Computed values

PBEsol+D3(BJ) run on HgZn7S7Se (space group P3m1, No. 156) finished: formation energy = -0.75 eV per atom
r2SCAN meta-GGA run on Ni2Au4Cu3Sn3 (space group P3m1, No. 156) finished: formation energy = 0.05 eV per atom